- MgCd2HgSTe3 (Pm): r²SCAN harmonic mean of the directional hole effective masses 0.210 m_e
- Tl2PdF3Br (Amm2, no. 38), applied [001]–[100] shear of +6.75%: r²SCAN (remark: doubtful) harmonic mean of the directional hole effective masses 2.437 m_e
- CaFeF5 (Immm, no. 71): r²SCAN (remark: doubtful) harmonic mean of the directional hole effective masses 2.215 m_e
- Mg2Al2S2Se3 (P-3m1, no. 164): AK13 harmonic mean of the directional hole effective masses 0.727 m_e
- C19H14F6N2 (P-1, no. 2), under 1.5 GPa pressure: rVV10 (remark: doubtful: the cell isn't fully relaxed) harmonic mean of the directional hole effective masses 3.582 m_e
- NaSnCl3 (Pm, no. 6): LDA harmonic mean of the directional hole effective masses 1.425 m_e
- sulvanite-type Cu3TaS4: optB88-vdW harmonic mean of the directional hole effective masses 0.783 m_e
- In3Ga4AlP8 (Pm, no. 6): r²SCAN harmonic mean of the directional hole effective masses 0.247 m_e
- C2Cl4N3P (Cmcm, no. 63), under biaxial strain of +1% in the (001) plane, other dimensions fixed: SCAN+rVV10 harmonic mean of the directional hole effective masses 2.300 m_e
- Sc2VAsO8 (I-4, no. 82), uniaxial [001] strain of +2%: PBEsol (remark: doubtful) harmonic mean of the directional hole effective masses 2.408 m_e
- OCl2 (I4_1/amd, no. 141): vdW-DF2 harmonic mean of the directional hole effective masses 1.871 m_e
- Zn2Cd2SSeTe2 (Amm2, no. 38), under biaxial strain of -2.4% in the (001) plane, other dimensions fixed: PBEsol harmonic mean of the directional hole effective masses 0.163 m_e, E_strained − E_unstrained 12.64 meV atom⁻¹, mean in-plane stress σ∥ (positive = tensile) -3.067 GPa
- Nb9AsO25 (P4/n), +3% uniaxial strain along [110], other dimensions held: r²SCAN harmonic mean of the directional hole effective masses 3.474 m_e, E_strained − E_unstrained 10.61 meV atom⁻¹, applied uniaxial stress (σ > 0 for tension) 7.880 GPa
- C5FeO5 (C2/c, no. 15), biaxially strained by -1% in the (001) plane: rVV10 (remark: doubtful) harmonic mean of the directional hole effective masses 5.723 m_e
- In4Ga2Se5S (P3m1, no. 156): GLLB-SC harmonic mean of the directional hole effective masses 0.329 m_e
- Ca2ScBiO6 (Fm-3m, no. 225): LAK harmonic mean of the directional hole effective masses 1.238 m_e
- KLaSn2O6 (P4/mmm), -1.2% uniaxial strain along [100]: r²SCAN (remark: doubtful) harmonic mean of the directional hole effective masses 2.491 m_e
- BaSbH (P1, no. 1): r²SCAN harmonic mean of the directional hole effective masses 0.566 m_e
- NiZrO3 (R-3): r²SCAN (remark: doubtful) harmonic mean of the directional hole effective masses 1.815 m_e
- H6InGaN2F6 (Cm, no. 8), under biaxial strain of +2% in the (001) plane, other dimensions fixed: LDA (remark: doubtful) harmonic mean of the directional hole effective masses 4.472 m_e
- Be2NiPdO6 (R3, no. 146): r²SCAN (remark: doubtful) harmonic mean of the directional hole effective masses 2.785 m_e
- TeO2 (Ima2), +3% shear strain between [001] and [100]: r²SCAN (remark: doubtful) harmonic mean of the directional hole effective masses 2.127 m_e
- InAsS3Se (P1, no. 1), keeping the InPS3Se lattice: PBEsol (remark: doubtful) harmonic mean of the directional hole effective masses 0.418 m_e
- W3MoSe6Te2 (Pmm2, no. 25), applied [010]–[001] shear of +6.75%: rev-vdW-DF2 (remark: doubtful) harmonic mean of the directional hole effective masses 1.110 m_e
- Ga2AlB2N5 (R3m, no. 160), under 9 GPa pressure: LAK harmonic mean of the directional hole effective masses 0.754 m_e
- Ca3Sc3Si2TaO14 (P321, no. 150): PBEsol (remark: doubtful) harmonic mean of the directional hole effective masses 3.685 m_e
- vacancy-ordered double perovskite Rb2SeBr6: LAK harmonic mean of the directional hole effective masses 1.851 m_e
- m-ZrO2: HSE06 (remark: doubtful) harmonic mean of the directional hole effective masses 2.460 m_e
- CI2Se4 (Pna21), at 6 GPa: r2SCAN+D3(BJ) harmonic mean of the directional hole effective masses 1.390 m_e
- Sn2BiScSe2S3 (Cm): r²SCAN harmonic mean of the directional hole effective masses 0.321 m_e
- Lu2CCl2 (R-3m): r2SCAN+D3(BJ) (remark: doubtful) harmonic mean of the directional hole effective masses 0.981 m_e
- C16H6S6 (C2/c, no. 15), under 3 GPa pressure: optB88-vdW harmonic mean of the directional hole effective masses 0.992 m_e